Simulation summary

With r2SCAN+rVV10, we obtain for the band of the rock of CH3 bonded to C (mixed with the twist of CH2 bonded to C and two Rh; the 3rd highest in wavenumber of 3 such; one mode per cell) at the reacting site before the step Et* + H* → C2H6 (earlier: C2H6 dissociates at a bond to H) on clean Rh(111) surface (lateral cell size 1.0 nm²) (remark: such values missed their lab check in r2SCAN+rVV10) a wave number (harmonic) of 877 1/cm and a harmonic wavenumber ν̃ of the deuterated analogue (D instead of H) of 632 1/cm.
With PBEsol at r2SCAN's lattice, we obtain for C on O's site next to Si on Ga's site in β-Ga2O3 (C2/m) (charge -1, at a 4-fold site of O and a 4-fold site of Ga, Cs symmetry, local vibrational mode: the 2nd highest of 2) (remark: its lab check passed, but had no case like this; may lie within the host's longitudinal optical band) a wave number within the harmonic approximation of 790 1/cm.
Calculations on the band of the bend of OH bonded to Hf (one mode per cell) at the reacting site before the step O-H* + O-MoO2Cl* → (O)2MoO2* + HCl (earlier: MoO2Cl2 binds at O-H and loses Cl as HCl) on hydroxylated monoclinic HfO2(-111), with 2.3 terminal OH and 2.3 bridging OH per nm² (1.3 nm² cell) with r2SCAN+rVV10 (remark: such values missed their lab check in r2SCAN+rVV10; other bonds also changed, which the equation doesn't show) yield a wave number (harmonic) of 674 1/cm.
With RPBE at r2SCAN's lattice, we obtain for the H-H pair (H_i–H_i) in zinc-blende indium(III) phosphide (charge 0, D2d symmetry, local vibrational mode: the 3rd highest of 3, mainly a rattling of the whole H2 molecule) a harmonic mode frequency ω (64-site supercell, Brillouin zone sampled at one point) of 556 1/cm.